Calculated properties

Compound, Space group, Case, Method, Remark, Result
tetragonal RbLiBr2, P4/nmm, "Te-for-Br substitution (Te_{Br}) (6-fold site), 1 in 16", HSE, doubtful: the cell's symmetry or starting geometry may have kept it from a lower structure, calculated max. energy gap near EF 3.474 eV; calculated electronic gap between occupied and empty levels 0.000 eV
MgRuO4, -, "(001) surface slab, about 10 Å thick (on the ordered crystal's own axes), with Se for the outermost O", GGA-PBEsol, -, DOS spin polarization near EF 0.04 %; maximum spin magnetic moment on a single atom 0.299 μB
quaternary Heusler CrFeCoGe, F-43m, -, SevenNet-0 (machine-learned potential), -, ΔHf -0.15 eV/atom
Na2CdSnS4, I-4, "Ca substituting for Na (site 2 of 2), 1 in 8", SevenNet-0 (machine-learned potential), -, substitution energy -1.81 eV
wurtz-stannite Ag2ZnSiS4, -, "(110) surface, 10.0 Å film", mBEEF, doubtful: it includes the strain energy of another functional's geometry, surface energy σ 0.17 J/m²
RuNiCuAl2, I4mm, -, r²SCAN, -, a-axis length 2.960 angstrom; c 14.15 angstrom; ρ_calc 7.428 g/cc; average distance from each atom to its closest neighbor 2.512 angstrom; shortest nearest-neighbor distance 2.496 angstrom
rhombohedral SnSi3C, R3m, "neutral missing Si atom (v_{Si}) (site 6 of 6), 40-atom cell", r²SCAN, -, density of states within about 0.4 eV of the Fermi energy 0.135 states/eV per atom
trigonal PdNi2InSb, P3m1, -, r2SCAN+rVV10, -, density of states within about 0.2 eV of the Fermi energy 0.507 states/eV per atom